With r2SCAN meta-GGA, we obtain for alpha-silver metavanadate (C2/c, monoclinic) an electronic dielectric permittivity εel (r2SCAN meta-GGA) of 4.97.
With r2SCAN meta-GGA, we obtain for CuGa2AsTe2 (I-4m2, tetragonal) an electronic dielectric permittivity εel (r2SCAN meta-GGA) of 12.34.
With r2SCAN meta-GGA, we obtain for palmierite-type barium orthovanadate an electronic dielectric permittivity εel (r2SCAN meta-GGA) of 3.68.
With r2SCAN meta-GGA, we obtain for Y3BiS6 (P2_1/m, monoclinic) an electronic dielectric permittivity εel (r2SCAN meta-GGA) of 7.45.
With r2SCAN meta-GGA, we obtain for Ba6Sc2Ga4O15 (Cc, monoclinic) an electronic dielectric permittivity εel (r2SCAN meta-GGA) of 3.91.
With r2SCAN meta-GGA, we obtain for KNaTe (Pnma, orthorhombic) an electronic dielectric permittivity εel (r2SCAN meta-GGA) of 4.00.
With r2SCAN meta-GGA, we obtain for CdZn2O3 (Cmc21) an electronic dielectric permittivity εel (r2SCAN meta-GGA) of 5.19.
Calculations on SrZn(SeO3)2 (P21/c) with r2SCAN meta-GGA yield an electronic dielectric permittivity εel (r2SCAN meta-GGA) of 3.05.